Computed values

LaY in R3m | PBE | a: 3.684 Å | length of lattice vector c: 53.18 Å | crystallographic density D<sub>x</sub>: 5.447 g/cm^3 | mean nearest-neighbour (NN) spacing: 3.601 Å | min. internuclear distance: 3.540 Å
TiSnS4 in Imma, (110) surface, 10.2 Å film | HSE06 | ionization potential (IP): 6.87 eV
WMo<sub>5</sub>(100) in C2/m, #12, 7.7-Å-thick slab | r2SCAN | surface energy γ: 3.27 J/m2
YNbO4 in P2/c | PW91 (remark: doubtful: it includes the strain energy of another functional's geometry) | formation energy per atom: -3.26 eV/atom
Bi<sub>2</sub>InSbTe<sub>6</sub>, nanosheet | PW91 (remark: doubtful) | ionization potential (IP): 5.31 eV
AlPS<sub>4</sub> in I-4, #82, neutral V<sub>S</sub>, supercell of 30 atoms | PBEsol | theoretical largest spacing between adjacent energy levels near the Fermi level: 2.178 eV | theoretical energy gap between occupied and unoccupied states: 2.178 eV
ordered Sn<sub>0.375</sub>Si<sub>0.125</sub>Ge<sub>0.5</sub> in P-43m, #215 | GFN1-xTB (tight binding) | energy relative to the composition-weighted average of SiGe and SnGe in their F-43m forms: -22.76 meV/atom
LuScSi<sub>2</sub>O<sub>7</sub> in C2, #5, Al<sub>Si</sub>, 1/8 substitution | PBE | total spin moment per cell: 0.981 μB | max. atomic spin moment m<sub>s</sub>: 0.350 μB
spinel MgGa<sub>2</sub>O<sub>4</sub> in Fd-3m, #227, neutral Mg<sub>Ga</sub>, supercell of 28 atoms | PBE | theoretical energy gap between occupied and unoccupied states: 0.000 eV
ordered Si<sub>0.5</sub>Ge<sub>0.25</sub>Sn<sub>0.25</sub>(11-20) in P3m1, #156, H-terminated 6.1 Å slab | r2SCAN | theoretical electronic band gap: 2.14 eV
CuSi<sub>2</sub>P<sub>3</sub>(11-20) in P3m1, #156, 5.6-Å-thick slab | PBE+D4 | vacuum work function: 5.26 eV
SnCuO2 in P4mm, sheet, 4 layers | LDA (remark: doubtful) | DOS near E<sub>F</sub> (about ±0.2 eV): 0.391 states/eV per atom